Computed values

Task: estimate the DFT-PBEsol result for BaCdPt2Ga (No. 119) (remark: doubtful: it relaxed to a cell whose proportions differ from the given one's by over 8%).
Answer: enthalpy of formation -0.60 eV/atom

Q: What does BEEF-vdW give for InSiTe3 (No. 162)?
A: The enthalpy of formation is -0.21 eV/atom.

Q: What does DFT-PBEsol give for Li2YSbTe4 (P2/m)?
A: The enthalpy of formation is -0.87 eV/atom.

Task: estimate the r²SCAN+D3(BJ)-ATM result for LaLuCu2O2Te2 (No. 99).
Answer: enthalpy of formation -2.01 eV/atom

Task: estimate the BLYP result for Na2In3BrCl4 (No. 12).
Answer: enthalpy of formation -1.53 eV/atom

Task: estimate the optB88-vdW result for LaSbAs (No. 187).
Answer: enthalpy of formation -0.70 eV/atom

Task: estimate the revTPSS result for TiO (No. 187).
Answer: enthalpy of formation -2.58 eV/atom
Experimentally, TiO (cubic, Fm-3m) has a formation enthalpy of -519.7 kJ/mol (298 K).

Task: estimate the DFT-PBEsol result for Rb2AuAgS2 (No. 12).
Answer: enthalpy of formation -0.69 eV/atom

Q: What does SOGGA11 give for WNbGeSi3 (Cm)?
A: The enthalpy of formation is -0.25 eV/atom.

Q: What does PET-OMAD-S (machine-learned potential) give for HfZrPtS6 (Cm) (remark: doubtful: it includes the strain energy of another functional's geometry)?
A: The enthalpy of formation is -1.15 eV/atom.

Q: What does r²SCAN+D3(BJ)-ATM give for PtRhCu10 (C2/m)?
A: The enthalpy of formation is -0.03 eV/atom.

Q: What does DFT-HSE06 give for TaIrCoAl (No. 99) (remark: doubtful: it includes the strain energy of another functional's geometry)?
A: The enthalpy of formation is -0.55 eV/atom.

Task: estimate the DFT-r2SCAN result for LaAsO4 (No. 88).
Answer: enthalpy of formation -2.60 eV/atom
In experiments on LaAsO4 (P21/c), the formation enthalpy is -1556.9 kJ/mol (298 K).

Task: estimate the DFT-HSE06 result for MgCu2Ga (P4/mmm).
Answer: enthalpy of formation -0.13 eV/atom

Q: What does DFT-PBEsol give for Hf2Pt2AlSb (I-42d)?
A: The enthalpy of formation is -0.99 eV/atom.

Task: estimate the PET-OMat-S (machine-learned potential) result for Zr2PdSi2 (No. 127).
Answer: enthalpy of formation -0.93 eV/atom